DFT results

crystal	space group	case	experiment	functional	remark	result
GaN₄NaSn₂	No. 121	-	-	r²SCAN	-	ΔE_f -0.12 eV atom⁻¹
orthorhombic Ba₂O₄Si	No. 62	-	-	diffusion Monte Carlo on cohesion (with LDA's fixed nodes, against r²SCAN)	-	change in cohesive energy on going from DFT to diffusion QMC 0.02 eV atom⁻¹
La₂NaO₆Os	No. 14	-	-	HSE	-	HSE06 Young's modulus 143 GPa; shear modulus 55 GPa; K 113.6 GPa; G_min 37.9 GPa
Ba2PCl	R-3m	carriers: holes	-	PBEsol, with the gap widened to HSE06's	-	ε_∞ (scissor-corrected to the HSE06 gap) 4.9; total (electronic + ionic) dielectric constant with the gap shifted to that of HSE06 19.0
Ag₄CaGa₂	No. 139	-	-	r²SCAN	-	incompressibility 77 GPa
Cr₃RbS₅	No. 12	-	-	r²SCAN	the magnetic order is undecided	net spin moment 0.00 μB/atom
Cu2ZnSiTe4	I-4	-	-	r²SCAN+rVV10	-	incompressibility 60 GPa
Cr₂FeLi₃O₆	No. 12	-	-	LDA+U, by the generalised Bloch theorem	-	E(lowest collinear) − E(spin spiral) via the generalized Bloch theorem 0.0 meV per magnetic atom
Ag₂MgS₄Si	No. 121	-	-	r²SCAN+rVV10	-	theoretical bandgap energy 1.97 eV
Li2MgSi	P-43m	-	-	r²SCAN	-	ΔE_f -0.27 eV atom⁻¹
rock-salt RbBr	Fm-3m	-	shear modulus = 6.46 GPa (rock salt, single crystal, 295 K, Hill average of single-crystal constants, ultrasonic pulse), Young's modulus = 17 GPa (polycrystal, 298 K)	r²SCAN	-	shear modulus 7.1 GPa; Young's modulus E 18 GPa
AsHf₉W₄	No. 194	-	-	r²SCAN	-	ΔE_f -0.28 eV atom⁻¹